formula	space group	method	remark	formation energy [eV/atom]
TiNbN2	C2/m	PBE	doubtful: it includes the strain energy of another functional's geometry	-1.35